[r2SCAN+rVV10] monoclinic CuPSe₃ (C2/m): energy of exfoliation = 16.7 meV/Å^2, layer exfoliation energy (ΔE_exf) = 56 meV/atom, exfoliation energy relative to a lower-energy bulk stacking = 16.9 meV/Å^2, single-layer ionisation potential = 5.68 eV
[r2SCAN+rVV10] rhombohedral BaSrPdZn (R3m): energy of exfoliation = 40.7 meV/Å^2, layer exfoliation energy (ΔE_exf) = 175 meV/atom, exfoliation energy relative to a lower-energy bulk stacking = 41.1 meV/Å^2, monolayer density of states at the Fermi level = 0.78 per eV per atom, vacuum level shift ΔE_vac across the layer = 0.10 eV